DFT results

1. InAl2NAs2 in Imm2, no. 44: HSE calculated E_g 0.76 eV
2. YNi2Si2 in I4/mmm, no. 139, under biaxial strain of +2% in the (110) plane: OFR2 calculated E_g 0.00 eV
3. Cs2SrOsO6 in Fm-3m, no. 225: MN15-L calculated E_g 1.37 eV
4. SrAl2C2 in P-3m1: HSE calculated E_g 1.10 eV
5. ordered Ge0.375Si0.625 in R3m, no. 160: HSE12s+SOC calculated E_g 0.85 eV
6. In3Bi2 in P-3m1, no. 164: LDA (VWN) calculated E_g 0.00 eV
7. ZrVB4 in Immm, no. 71, in the TaVB4 lattice: GGA-PBEsol calculated E_g 0.00 eV
8. TaCo2Al3 in P4/mmm, no. 123: PBEsol+DMFT calculated E_g 0.00 eV
9. BeAg2TiSe4 in I-42m, no. 121, in the BeAg2TiS4 lattice: MGGAC calculated E_g 1.03 eV
10. zinc dibromide (ZnBr2) in P-3m1, no. 164: r2SCAN+D3(BJ) calculated E_g 3.93 eV
11. VAu5 in Amm2: r²SCAN calculated E_g 0.00 eV
12. Ge2BiGaTe5 in Cm, no. 8: r²SCAN calculated E_g 0.53 eV
13. Y2RuTe in R-3m, no. 166: HSE calculated E_g 0.00 eV
14. WRu in Cmmm, no. 65, in the TaRu lattice: LDA calculated E_g 0.00 eV; vs observed: unstrained WRu (phase not stated): band gap = 0 eV (a metal, no gap)
15. Sc2CuAgSn2S6 in Cm, no. 8: r2SCAN+SOC calculated E_g 1.02 eV
16. La3CoSn in Pm-3m, +0.8% biaxial strain in the (111) plane: HISS+SOC calculated E_g 0.00 eV
17. Cd5MgS4Te2 in P3m1, no. 156: HSE calculated E_g 0.78 eV
18. C54 TiGe2 in Fddd, -0.5% biaxial strain in the (001) plane: HSE calculated E_g 0.00 eV; vs observed: unstrained TiGe2 (Fddd): band gap = 0 eV (metallic, no gap)
19. MoPt3 in Pmmn, no. 59, under biaxial strain of +0.8% in the (100) plane: r²SCAN calculated E_g 0.00 eV
20. ordered Ta1.5Nb2.5Pt in Amm2, no. 38, strained +1.2% in shear between [010] and [100]: LDA calculated E_g 0.00 eV
21. ordered Mo2Si0.75Ge0.25 in P422, no. 89: r2SCAN-L calculated E_g 0.00 eV
22. HfNiAs in P6_3/mmc, no. 194: MS-PBEl calculated E_g 0.00 eV
23. Hf3Sn in Pm-3n: mBEEF calculated E_g 0.00 eV
24. LaZn in Imma, no. 74: LAK calculated E_g 0.00 eV; vs observed: LaZn (B2, Pm-3m): band gap = 0 eV (a metal, no gap)
25. delta-Al3Ni2 in P-3m1, no. 164, uniaxially strained by -3% along [11-20]: HISS calculated E_g 0.00 eV
26. Sc2AgGa in P4/mmm, no. 123: HSE calculated E_g 0.00 eV
27. ordered CoPSe0.25S0.75 in R3, no. 146: HSE calculated E_g 1.94 eV
28. boron monoselenide (BSe) in R-3m, no. 166, under biaxial strain of +2% in the (0001) plane: r2SCAN+rVV10 calculated E_g 1.86 eV
29. Cs4TlI4Cl in I4, no. 79, +1.6% [100] uniaxial strain, lateral dimensions fixed: DD-RSH-CAM calculated E_g 6.20 eV
30. HfTi2S6 in P-31m, no. 162: DD-RSH-CAM calculated E_g 1.08 eV
31. ordered AlP0.6Sb0.4 in R3m, no. 160: HSE calculated E_g 0.77 eV
32. Ga2AlAs3 in I-4m2, no. 119: HSE03 calculated E_g 1.60 eV